Calculated properties

With HSE06+D3, we obtain for Nd3AlO6 (Cmc21) a V/N of 14.3 Å3/atom. Calculations on orthorhombic germanium disulfide (Fdd2, orthorhombic) with r2SCAN+rVV10 yield a splitting between the lowest and next conduction bands at the conduction band minimum of 0.31 eV, a minimum splitting between the top two valence bands near the VBM of 0.00 eV, a minimum eigenvalue of the hole effective-mass tensor of 6.61 m₀, a highest hole effective mass in any crystal direction of 10.12 m₀, an energy separation between the VBM and the opposite-spin valence band edge of 0.00 eV and an energy separation to the next band at the valence band maximum of 0.18 eV.